Computed values

Compound  Symmetry  System  Theory  Remark  Result
YInSe<sub>3</sub>  Cmc2<sub>1</sub>  -  rev-vdW-DF2  -  E<sub>form</sub> -1.2 eV/atom
NiGeTeO<sub>6</sub>  P-31c  neutral nickel vacancy  r²SCAN+U  -  M<sub>tot</sub>(with vacancy) − M<sub>tot</sub>(pristine) 3.95 μB
Ca<sub>5</sub>CdO<sub>6</sub>  C2/m  (131) face  r2SCAN meta-GGA  -  surface energy 0.8 J m⁻²
CoIn<sub>8</sub>(PF<sub>6</sub>)<sub>7</sub>F<sub>6</sub>  P-1  (001) face  r2SCAN meta-GGA  perhaps lowered by a distortion  surface energy 0.2 J m⁻²